First-principles data

Q: What does r2SCAN give for Ca<sub>2</sub>GaSnN<sub>3</sub> (Cmc2<sub>1</sub>)?
A: The magnetic moment is 0.00 μ_B/atom.

Q: What does r2SCAN give for LiMn3 (Fm-3m)?
A: The magnetic moment is 1.00 μ_B/atom.

Task: estimate the r2SCAN result for NbWMn4 (F-43m, #216).
Answer: G-modulus 88 GPa and tensile modulus 211 GPa

Task: estimate the r2SCAN result for a (221)-oriented Fe<sub>2</sub>ZnGa surface (P4/mmm).
Answer: E<sub>vac</sub> − E<sub>F</sub> 4.41 eV

Q: What does r2SCAN give for P2ON2F2 (Fdd2)?
A: The magnetic moment is 0.00 μ_B/atom.

Task: estimate the r2SCAN+U result for KMn<sub>4</sub>F<sub>12</sub> (R-3).
Answer: G-modulus 39 GPa and tensile modulus 97 GPa

Q: What does r2SCAN+rVV10 give for Li<sub>2</sub>Si<sub>2</sub>O<sub>5</sub>·10H<sub>2</sub>O (Cc)?
A: The mass density is 1.51 g/cm3, the decomposition energy ΔE<sub>d</sub> (compound minus competing phases) is 26 meV/atom and the cohesive energy is 4.08 eV atom⁻¹.

Q: What does r2SCAN give for Ni2Pt3 (P-1)?
A: The bulk elastic modulus is 226 GPa.